DFT (LDA) run on HfSnSe4 (P2/m) finished: total DOS at the Fermi energy = 0.258 states/eV per atom
GW (G0W0 from LDA) run on cristobalite-type BPO4 finished: calculated direct band gap = 10.53 eV
hybrid DFT (HSE06) run on PbSe, freestanding sheet finished: EA = 2.97 eV
GW (G0W0 from PBE) run on TiSnS4 (P-3m1), +1.6% biaxial strain in the (0001) plane finished: calculated direct band gap = 1.454 eV
PET-OMAD-S (machine-learned potential) run on Pb2SiC (Cm) (remark: without LO-TO splitting) finished: highest Γ-point phonon frequency = 753 cm⁻¹
DFT (r2SCAN) run on HfZrTi2Se8 (Pmm2), -1% biaxial strain in the (001) plane (remark: doubtful: the average over energy may be far from the value at the Fermi level itself, and can even change the other way) finished: density of states within about 0.4 eV of the Fermi energy = 0.259 states/eV per atom
PBE+SOC run on In4N3As (Amm2) finished: density of states within about 0.2 eV of the Fermi energy = 0.118 states/eV per atom
DFT (PBEsol) run on BaSrNb2O6 (P4/mmm) finished: V/N = 13.2 Å³/atom
DFT (LDA) run on zinc-blende GeC finished: longitudinal sound velocity v_l (polycrystalline) = 8.292 km s⁻¹, polycrystalline transverse sound velocity = 5.241 km s⁻¹, Debye temperature from elastic wave velocities = 762.1 K
DFT (PBE) run on SrInGe (Pnma), +2% uniaxial strain along [100] finished: V/N = 28.7 Å³/atom
DFT (PBEsol) run on Pt4VSi3 (Pm) finished: ρ = 12.80 g/cm³, average nearest-neighbor distance = 2.422 angstrom, unit cell dimension a = 5.233 angstrom, b = 4.112 angstrom, c lattice constant = 5.552 angstrom, conventional unit-cell parameter β = 96.12 degrees
DFT (PBEsol) run on fluorite-type CoSi2 (Fm-3m), +6.75% shear strain between [110] and [001] finished: density of states within about 0.2 eV of the Fermi energy = 0.362 states/eV per atom, average band velocity magnitude at E_F = 6.986 10⁵ m/s
DFT (PBEsol) run on Ba2LaTaO6 (C2/m) (remark: doubtful) finished: electron effective mass = 0.75 m0
PET-OMat-S (machine-learned potential) run on Hg6STe5 (Cm) finished: E_f = -0.14 eV atom⁻¹
DFT (LDA) run on LiMg2 (P-6m2) finished: density of states within about 0.2 eV of the Fermi energy = 0.432 states/eV per atom, ΔE (vs. P-3m1 phase) = -10.56 meV/atom
DFT (PBE) run on NiPd (P-6m2) (remark: doubtful) finished: average band velocity magnitude at E_F = 1.929 10⁵ m/s